Computed values

r²SCAN predicts that 1/6[11-2](111) slip in gold (space group Fm-3m) (3% compressive strain normal to the plane, including the work done against the constant normal stress) has a slip vector length of 1.684 Å.

r²SCAN gives 1/3[-12-10](10-10) slip in gallium phosphide (space group P6_3mc) (interplanar spacing 2.22 Å at the slip plane) a slip vector length of 3.842 Å.

r²SCAN gives [0001](10-10) slip in aluminum nitride (space group P6_3mc) (interplanar spacing 1.79 Å at the slip plane) a slip vector length of 4.979 Å.

r²SCAN gives [1-10](112) slip in niobium arsenide (space group I4_1md) (interplanar spacing 1.89 Å at the slip plane) a slip vector length of 4.891 Å.

r²SCAN gives 1/2[1-10](110) slip in titanium nitride (space group Fm-3m) (biaxially compressed by 2% in the plane) a slip vector length of 2.933 Å.

r²SCAN predicts that slip by [100] on (010) in Sn (space group I41/amd) has a slip vector length of 5.885 Å.

r²SCAN gives 1/6[11-2](111) slip in iridium (space group Fm-3m) a slip vector length of 1.570 Å.

r²SCAN gives slip by 1/6[11-2] on (111) in Ge (space group Fd-3m) (in the glide set, under 2% compressive biaxial strain in the plane) a slip vector length of 2.271 Å.

r²SCAN gives slip by 1/3[2-1-10] on (01-11) in ZrB2 (space group P6/mmm) (between atomic planes 1.45 Å apart) a slip vector length of 3.167 Å.

r²SCAN predicts that slip by 1/3[-12-10] on (10-10) in Os (space group P63/mmc) (under 3% tensile strain along the plane's normal, counting the work against that constant stress) has a slip vector length of 2.738 Å.

r²SCAN predicts that slip by 1/2[1-10] on (111) in Al3Sc (space group Pm-3m) (between atomic planes 2.43 Å apart, under 3% tensile strain along the plane's normal, counting the work against that constant stress) has a slip vector length of 2.890 Å.

r²SCAN gives [001](100) slip in tungsten (space group Im-3m) a slip vector length of 3.169 Å.

r²SCAN gives slip by 1/2[1-10] on (111) in ZnTe (space group F-43m) (in the shuffle set, under 2% compressive biaxial strain in the plane) a slip vector length of 4.237 Å.

r²SCAN predicts that 1/2[11-1](112) slip in ruthenium monosilicide (space group Pm-3m) has a slip vector length of 2.523 Å.

r²SCAN predicts that slip by 1/2[1-11] on (110) in NiGa (space group Pm-3m) has a slip vector length of 2.492 Å.

r²SCAN gives 1/6[11-2](111) slip in zinc sulfide (space group F-43m) (glide-set plane, p-type with a carrier density of 10×10²⁰ cm^-3) a slip vector length of 2.201 Å.

r²SCAN gives slip by 1/6[11-2] on (111) in InAs (space group F-43m) (in the glide set, under 2% tensile biaxial strain in the plane) a slip vector length of 2.544 Å.

r²SCAN predicts that [010](001) slip in cobalt monosilicide (space group P2_13) (interplanar spacing 1.28 Å at the slip plane) has a slip vector length of 4.383 Å.

r²SCAN predicts that 1/3[-1-123](11-22) slip in ruthenium (space group P6_3/mmc) has a slip vector length of 5.048 Å.

r²SCAN predicts that 1/6[11-2](111) slip in cadmium telluride (space group F-43m) (glide-set plane, p-type with a carrier density of 2×10²⁰ cm^-3) has a slip vector length of 2.677 Å.

r²SCAN predicts that 1/2[1-10](111) slip in silicon (space group Fd-3m) (shuffle plane, n-type with a carrier density of 10×10²⁰ cm⁻³) has a slip vector length of 3.850 Å.

r²SCAN predicts that 1/2[1-11](110) slip in rhodium aluminide (space group Pm-3m) (3% compressive strain normal to the plane, including the work done against the constant normal stress) has a slip vector length of 2.580 Å.

r²SCAN gives slip by 1/6[11-2] on (111) in AlAs (space group F-43m) (in the glide set, under 3% compressive strain along the plane's normal, counting the work against that constant stress) a slip vector length of 2.318 Å.

r²SCAN gives 1/2[1-10](111) slip in aluminum phosphide (space group F-43m) (glide set) a slip vector length of 3.874 Å.

r²SCAN gives 1/2[110](001) slip in hafnium nitride (space group Fm-3m) a slip vector length of 3.200 Å.

r²SCAN predicts that 1/3[2-1-10](0001) slip in silicon carbide (space group P6_3mc) (4H polytype, shuffle-set slip, ε_xx = ε_yy = −2% (x, y in the slip plane, tension positive)) has a slip vector length of 3.016 Å.

r²SCAN gives slip by 1/2[1-10] on (111) in CdS (space group F-43m) (in the shuffle set) a slip vector length of 4.156 Å.

r²SCAN predicts that 1/2[1-10](111) slip in indium antimonide (space group F-43m) (shuffle set, 3% tensile strain normal to the slip plane, including work against the constant normal stress) has a slip vector length of 4.635 Å.

r²SCAN gives 1/2[110](001) slip in beryllium selenide (space group F-43m) (interplanar spacing 1.29 Å at the slip plane) a slip vector length of 3.651 Å.

r²SCAN gives slip by 1/2[110] on (001) in PbSe (space group Fm-3m) (between atomic planes 3.09 Å apart) a slip vector length of 4.369 Å.

r²SCAN gives 1/2[1-10](111) slip in carbon (space group Fd-3m) (shuffle set, p = 2×10²⁰ cm⁻³) a slip vector length of 2.517 Å.

r²SCAN gives 1/2[1-10](111) slip in gallium nitride (space group F-43m) (glide set) a slip vector length of 3.181 Å.